Simulation summary

According to ωB97M-V//ωB97X-D3(BJ), the gas-phase electron-impact dissociative ionization GeH2Cl + e⁻ → Cl⁺ + GeH2 + 2e⁻ (remark: not checked against measurements) has a 0 K thermochemical limit for the reaction of 15.96 eV.
According to PBE0-D3(BJ)//ωB97X-D3(BJ), the gas-phase dissociative ionization e⁻ + SnMeCl2 → SnCl2 + CH3⁺ + 2 e⁻ (remark: not checked against measurements) has a 0 K thermochemical limit for the reaction of 10.98 eV.
At the r2SCAN-D4//ωB97X-D3(BJ) level, the gas-phase dissociative ionization e⁻ + i-C3F7OCH3 → (CF3)2CFOCH2⁺ + H + 2 e⁻ (parent molecule: heptafluoroisopropyl methyl ether) shows a 0 K thermochemical limit for the reaction of 12.11 eV.
At the PBE0-D3(BJ)//ωB97X-D3(BJ) level, I atom elimination from BiI3 upon gas-phase electron capture to leave the BiI2⁻ anion (remark: not checked against measurements) shows a 0 K thermochemical limit for the reaction of -0.57 eV.
At the ωB97M-V//ωB97X-D3(BJ) level, the gas-phase ion-pair formation e⁻ + AlPhCl2 → AlPhCl⁺ + Cl⁻ + e⁻ (remark: not checked against measurements) shows a 0 K thermochemical limit for the reaction of 8.31 eV.
According to ωB97M-V//ωB97X-D3(BJ), the gas-phase DEA reaction WF3Cl + e⁻ → WF2Cl + F⁻ (remark: not checked against measurements; a ground state's spin is unsure) has a 0 K thermochemical limit for the reaction of 1.85 eV.
According to CCSD(T)//ωB97X-D3(BJ), the gas-phase electron-impact dissociative ionization SiO + e⁻ → Si⁺ + O + 2e⁻ (remark: not checked against measurements) has a 0 K thermochemical limit for the reaction of 16.24 eV.
According to CCSD(T)//ωB97X-D3(BJ), the gas-phase dissociative electron attachment e⁻ + SiH(OEt)2 → Si(OEt)2 + H⁻ (remark: not checked against measurements) has a 0 K thermochemical limit for the reaction of 0.96 eV.
According to r2SCAN-D4//ωB97X-D3(BJ), the gas-phase ion-pair dissociation e⁻ + WCl4(OH) → WCl3(OH)⁺ + Cl⁻ + e⁻ (remark: not checked against measurements) has a 0 K thermochemical limit for the reaction of 7.28 eV.
At the r2SCAN-D4//ωB97X-D3(BJ) level, the gas-phase dissociative ionization e⁻ + Hf(OtBu)4 → Hf(OtBu)3 + OtBu⁺ (rearranged) + 2 e⁻ (remark: not checked against measurements) shows a 0 K thermochemical limit for the reaction of 10.94 eV.
At the CCSD(T)//ωB97X-D3(BJ) level, the gas-phase dissociative electron attachment e⁻ + GaMe(OAc) → GaMe + OAc⁻ (remark: not checked against measurements) shows a 0 K thermochemical limit for the reaction of -0.10 eV.
According to ωB97M-V//ωB97X-D3(BJ), the SiBr2⁺ + O + 2e⁻ channel in electron ionization of gaseous SiOBr2 (remark: not checked against measurements) has a 0 K thermochemical limit for the reaction of 14.63 eV.
At the PBE0-D3(BJ)//ωB97X-D3(BJ) level, the gas-phase dissociative ionization e⁻ + BOCl2 → BOCl⁺ + Cl + 2 e⁻ (remark: not checked against measurements) shows a 0 K thermochemical limit for the reaction of 13.54 eV.
At the CCSD(T)//ωB97X-D3(BJ) level, electron-impact ion-pair formation of Pt⁺ and H⁻ from gas-phase PtH (remark: not checked against measurements) shows a 0 K thermochemical limit for the reaction of 11.62 eV.
According to r2SCAN-D4//ωB97X-D3(BJ), the gas-phase ion-pair formation e⁻ + Ti(OiPr)3 → Ti(OiPr)2⁺ + OiPr⁻ + e⁻ (remark: not checked against measurements) has a 0 K thermochemical limit for the reaction of 9.05 eV.
At the ωB97M-V//ωB97X-D3(BJ) level, dissociative electron ionisation of an isolated Ru(CO)2(PF3) molecule into Ru(CO)2⁺, neutral PF3 and 2 outgoing electrons (remark: not checked against measurements; far from the other functionals) shows a 0 K thermochemical limit for the reaction of 8.74 eV.
At the PBE0-D3(BJ)//ωB97X-D3(BJ) level, dissociative electron ionisation of isolated La(NH2) (products: La⁺, NH2, 2 e⁻) (remark: not checked against measurements; an atom's spin-orbit lowering may be too small) shows a 0 K thermochemical limit for the reaction of 9.43 eV.
According to r2SCAN-D4//ωB97X-D3(BJ), the reaction SnH3(SiH3)(g) + e⁻ → SnH3⁻(g) + SiH3(g) (remark: not checked against measurements) has a 0 K thermochemical limit for the reaction of 0.80 eV.
According to r2SCAN-D4//ωB97X-D3(BJ), F atom elimination from CHFCl upon gas-phase electron capture to leave the CHCl⁻ anion (remark: not checked against measurements) has a 0 K thermochemical limit for the reaction of 3.69 eV.
According to r2SCAN-D4//ωB97X-D3(BJ), the gas-phase ion-pair dissociation e⁻ + CuCl(OH2) → Cu(OH2)⁺ + Cl⁻ + e⁻ (remark: not checked against measurements) has a 0 K thermochemical limit for the reaction of 7.79 eV.
According to r2SCAN-D4//ωB97X-D3(BJ), O atom elimination from TeOCl2 upon gas-phase electron capture to leave the TeCl2⁻ anion (remark: not checked against measurements) has a 0 K thermochemical limit for the reaction of 1.15 eV.
According to CCSD(T)//ωB97X-D3(BJ), the gas-phase ion-pair dissociation e⁻ + TeOBr2 → TeBr2⁺ + O⁻ + e⁻ (remark: not checked against measurements) has a 0 K thermochemical limit for the reaction of 10.81 eV.
At the CCSD(T)//ωB97X-D3(BJ) level, the gas-phase ion-pair dissociation e⁻ + PO2Cl → POCl⁺ + O⁻ + e⁻ (remark: not checked against measurements) shows a 0 K thermochemical limit for the reaction of 14.48 eV.
At the ωB97M-V//ωB97X-D3(BJ) level, the gas-phase dissociative ionization e⁻ + InMe2(OSiH3) → InMe2 + SiH3O⁺ (rearranged) + 2 e⁻ (remark: not checked against measurements) shows a 0 K thermochemical limit for the reaction of 10.42 eV.
At the r2SCAN-D4//ωB97X-D3(BJ) level, the gas-phase electron-impact dissociative ionization SiFClBr2 + e⁻ → F⁺ + SiClBr2 + 2e⁻ (remark: not checked against measurements) shows a 0 K thermochemical limit for the reaction of 23.81 eV.
At the r2SCAN-D4//ωB97X-D3(BJ) level, the gas-phase dissociative ionization e⁻ + EtCp → C7H8⁺ (SMILES CCC1=CC=C[C]1) + H + 2 e⁻ (parent molecule: ethylcyclopentadienyl radical) (remark: not checked against measurements; a ground state's spin is unsure) shows a 0 K thermochemical limit for the reaction of 12.57 eV.
At the r2SCAN-D4//ωB97X-D3(BJ) level, dissociative electron ionisation of isolated Al(AsH3) (products: Al⁺, AsH3, 2 e⁻) (remark: not checked against measurements) shows a 0 K thermochemical limit for the reaction of 6.49 eV.
According to PBE0-D3(BJ)//ωB97X-D3(BJ), the gas-phase dissociative electron attachment e⁻ + TMDSO → CH3SiH(O)CH3⁻ + SiHMe2 (parent molecule: 1,1,3,3-tetramethyldisiloxane) (remark: not checked against measurements) has a 0 K thermochemical limit for the reaction of 2.64 eV.
According to r2SCAN-D4//ωB97X-D3(BJ), the gas-phase dissociative ionization e⁻ + TaCl2(OMe) → TaCl(OMe) + Cl⁺ + 2 e⁻ (remark: not checked against measurements; a ground state's spin is unsure) has a 0 K thermochemical limit for the reaction of 17.84 eV.
At the ωB97M-V//ωB97X-D3(BJ) level, the gas-phase ion-pair formation e⁻ + ZnMe(NHMe) → ZnMe⁻ + NHMe⁺ (rearranged) + e⁻ (remark: not checked against measurements) shows a 0 K thermochemical limit for the reaction of 8.38 eV.
According to ωB97M-V//ωB97X-D3(BJ), the gas-phase dissociative ionization e⁻ + MoCl2(PMe3) → MoCl2⁺ + PMe3 + 2 e⁻ (remark: not checked against measurements) has a 0 K thermochemical limit for the reaction of 10.47 eV.
At the B2GP-PLYP-D3(BJ)//ωB97X-D3(BJ) level, the gas-phase dissociative electron attachment e⁻ + SiCl(OEt) → SiCl + OEt⁻ (remark: not checked against measurements) shows a 0 K thermochemical limit for the reaction of 3.20 eV.